{"compound": "SrTiO3 (perovskite, 4 f.u. cell, 1 Zr in place of Ti)", "system": "P1 phase in a (001) film epitaxially constrained to the SrMoO3 lattice, referred to pseudocubic axes a ≤ b", "method": "DFT-PBEsol", "remark": "the same calculation in PBEsol on the r2SCAN+rVV10 structure missed its lab check; for one orientation of the dopants", "optical dielectric constant ε_opt (E ∥ a)": 5.53, "high-frequency relative permittivity ε∞ in the b direction": 5.54, "ε∞ along c": 5.46}